Computed values

formula; space group; case; method; remark; result
Ni₂Al₃; P3̄m1, No. 164; Pt in solid solution, Δμ_i ≤ 0 and vacancy E_f ≥ 0 as the only bounds on the rich limits, no limits from other compounds; r²SCAN; "this method missed its lab check; this route is in doubt"; "equilibrium activation energy for diffusion by the Al vacancy mechanism, relative to its most stable site (Ni-rich limit) 3.60 eV; equilibrium activation energy for diffusion by the Al vacancy mechanism, relative to its most stable site (Al-rich limit) 7.32 eV"
CuAl2; I4/mcm; dissolved Sb, rich limits set by the pure elements or spontaneous vacancies, ignoring other compounds; PBEsol on r²SCAN geometries; "the same calculation in r2SCAN missed its lab check; this route is in doubt"; "equilibrium activation energy for diffusion by the Al vacancy mechanism, relative to its most stable site (Cu-rich limit) 1.71 eV; equilibrium activation energy for diffusion by the Al vacancy mechanism, relative to its most stable site (Al-rich limit) 1.98 eV"
AuAl₂; Fm3̄m, No. 225; Co in solid solution, Δμ_i ≤ 0 and vacancy E_f ≥ 0 as the only bounds on the rich limits, no limits from other compounds; RPBE on r²SCAN geometries; the same calculation in r2SCAN missed its lab check; "equilibrium activation energy for diffusion by the Al vacancy mechanism, relative to its most stable site (Au-rich limit) 2.23 eV; equilibrium activation energy for diffusion by the Al vacancy mechanism, relative to its most stable site (Al-rich limit) 4.74 eV"